crystal, space group, case, theory, result
Sc2Co3Ru, P63/mmc, 99Ru Mössbauer spectrum, r2SCAN meta-GGA, isomeric shift of ruthenium referred to Ru metal 0.14 mm/s; Ru Mössbauer quadrupole coupling constant e²qQ -0.50 mm/s; EFG tensor eigenvalue Vzz for Ru -6.42 ×10²¹ V/m²; Ru quadrupolar asymmetry parameter ηQ 0.00
CsRbNpS3, C2/c, -, r²SCAN+rVV10 shifted to the HSE06 gap, principal refractive index at 589 nm (axis close to the bc-plane normal) 1.95; b-axis refractive index at 589 nm 2.17; n at 589 nm along the indicatrix axis 7° from the crystallographic c axis 2.53
Rb4MnF6, R-3c, -, r²SCAN+U shifted to the HSE06 gap, n∞ 1.46; clamped-ion dielectric permittivity ε(∞) 2.12; refractive index at 589 nm 1.46; static electronic birefringence 0.004; refractive-index anisotropy at 589 nm 0.004; V-number 85
K2TlCrI6, R-3, -, r²SCAN+U+rVV10, I quadrupolar coupling magnitude 679 MHz; highest nuclear quadrupole resonance frequency of iodine 204 MHz
Y3ScS6, R-3, -, HSE06 hybrid DFT, computed electronic band gap 3.50 eV
Cs3NbBr7, Cm, -, r²SCAN+rVV10, computed electronic band gap 0.48 eV
WTeCl9, P-1, -, r²SCAN+U+rVV10, average Bader charge of W 2.36 e; average Bader charge of Te 1.88 e; average Bader charge of Cl -0.47 e
ZrFe4Al, F-43m, -, r2SCAN meta-GGA, Zr atomic magnetic moment μ(Zr) -0.64 Bohr magnetons; Fe atomic magnetic moment μ(Fe) 2.30 Bohr magnetons; Al atomic magnetic moment μ(Al) -0.16 Bohr magnetons
Mg3RhPd2In3, P-62m, -, r2SCAN meta-GGA, first-neighbor distance r(Rh–In) 2.71 Å; first-neighbor distance r(Pd–In) 2.77 Å; first-neighbor distance r(Mg–Pd) 2.89 Å
CsCdRhF6, Imma, -, r²SCAN shifted to the HSE06 gap, direct absorption onset at α = 1 μm⁻¹ 3.58 eV; computed onset–gap separation (E_onset − E_gap) 0.22 eV; direct absorption onset at α = 10 μm⁻¹ 3.89 eV; α_direct at λ = 589 nm 0.00 per μm; ideal solar cell efficiency for a 0.5 μm thick absorber with direct absorption only 0.9 %
C10H8Br2CdN2, Pban, -, r²SCAN+rVV10, K/μ 3.55; longitudinal sound velocity 3.42 km s⁻¹; transverse wave speed cT 1.55 km s⁻¹; Debye sound velocity vD 1.75 km s⁻¹; θ_Debye 225 K; minimum lattice thermal conductivity 0.68 W m⁻¹ K⁻¹
double perovskite Ca2LuNbO6, -, -, r2SCAN meta-GGA, shear modulus 88.4 GPa; Young's modulus 223 GPa; Poisson's ratio σ 0.26; D_calc 5.77 g/cm3; modulus of hydrostatic compression 157 GPa; universal elastic anisotropy index 0.12
HfTi4Fe5, P4/mmm, -, r2SCAN meta-GGA, worst-axis ρ0λ 26.1 ×10⁻¹⁶ Ω m²
La2GaGe, Amm2, -, r2SCAN meta-GGA, bare intraband plasma frequency ħω_p 2.67 eV; smallest eigenvalue of the unscreened plasma frequency tensor 1.78 eV; lowest plasmon energy ħω_pl 12.60 eV; total solar absorptance of an opaque surface 52 %; daylight transmittance of a 10 nm film 25 %; spectral width of the hyperbolic regime 0.00 eV
Cs2V2O5, C2/m, -, r²SCAN+U, average Bader charge of Cs 0.85 e; average Bader charge of V 2.10 e; average Bader charge of O -1.18 e
PdTcF6, R-3, -, r2SCAN meta-GGA, E_f -2.09 eV atom⁻¹